Q: What does r2SCAN+rVV10 give for Bi3Sr5O (space group Pnma)?
A: The formation energy is -1.52 eV/atom.

Q: What does r2SCAN give for ordered Mg0.5Zn0.5Ga (space group P4/mmm)?
A: The formation energy is -0.04 eV/atom.